* MgCuGa in I4mm, on the lattice of MgPdGa: HSEsol calculated band gap 0.0 eV
* Ti2Nb4CN5 in P3m1: PBEsol+DMFT calculated band gap 0.0 eV
* cesium hexabromotungstate(V) in R-3m, biaxial ε_∥ = +1.5%, (0001) plane: HSE06 calculated band gap 0.0 eV
* cadmium telluride in P42/mnm: DD-r²SCANH calculated band gap 2.0 eV; vs observed: CdTe (cubic, F-43m): band gap = 1.45 eV
* LaAg2Al2 in I4/mmm, pressure: 1.5 GPa: HSE06 calculated band gap 0.0 eV
* Cs2SiS3 in C2/m, -0.75% uniaxial deformation along [010]: r²SCAN calculated band gap 3.4 eV
* NbW2S4Te2 in Cm, at 1.5 GPa: r²SCAN+rVV10 calculated band gap 0.0 eV
* Ti2AlN MAX phase, -1% uniaxial deformation along [1-100]: HISS calculated band gap 0.0 eV; vs observed: unstrained Ti2AlN (MAX phase, P63/mmc): band gap = 0 eV (a metal, no gap)
* AuCaSb in F-43m: PBEsol calculated band gap 0.0 eV
* LuPt2Si2 in I4/mmm: PBEsol calculated band gap 0.0 eV
* ordered Si2.5Ge0.5P4 in R-3m: PBEsol calculated band gap 0.0 eV
* K3Ag3As2 in R-3m: HSE06 calculated band gap 1.8 eV
* Cs3Au2Cl in P4/mmm: DD-RSH-CAM calculated band gap 2.6 eV
* ilmenite-type LiNbO3 in R-3: r²SCAN calculated band gap 4.4 eV; vs observed: LiNbO3 (R3c): band gap = 4.0 eV (approximate)
* AgAuN4Te2 in P-1, +0.75% uniaxial deformation along [010]: HISS calculated band gap 0.7 eV
* germania in Pbca: HSE06 calculated band gap 4.2 eV; vs observed: GeO2 (amorphous): optical gap = 5.6 eV (absorption edge, fused glass)
* CuHg2BSe4 in I-4: SOGGA11-X calculated band gap 2.4 eV
* Ga3B2NAs4 in R3m: HSE06 calculated band gap 0.0 eV
* gamma-tungsten(VI) oxide, -3% uniaxial deformation along [100]: B3LYP (remark: doubtful) calculated band gap 3.4 eV; vs observed: unstrained WO3 (P21/c): band gap = 2.8 eV (approximate)
* Cu2ZnCl4 in P-42m: r²SCAN calculated band gap 1.7 eV
* RbLiSO4 in F-43m, on the lattice of CsLiSO4: PBEsol+D3(BJ) calculated band gap 5.1 eV
* gallium antimonate in C2/m: SCAN+rVV10 calculated band gap 2.0 eV
* B19 WIr, biaxial ε_∥ = +1.5%, (100) plane: optB88-vdW calculated band gap 0.0 eV
* Rb2BaThS4 in P2/m: HISS calculated band gap 3.5 eV
* In4AlAsBi4 in R3m: HSE06 calculated band gap 0.0 eV
* HgCd4Se2Te3 in R3m: HISS calculated band gap 1.1 eV
* Nb8Ni3Ru in C2/m, -3% biaxial strain in the (001) plane, other dimensions held: HSE06 calculated band gap 0.0 eV
* HfSnSe2Te2 in C2/m: HSE06 calculated band gap 0.0 eV
* Mg3MoAs4 in Pmn21: HSE06 calculated band gap 1.0 eV
* MgZnHgO3 in P2/m: PBEsol calculated band gap 0.9 eV
* Pt3InSb in P-6m2: HSE06 calculated band gap 0.0 eV
* Ru5Ge in P2/m, -1% uniaxial deformation along [010]: HISS calculated band gap 0.0 eV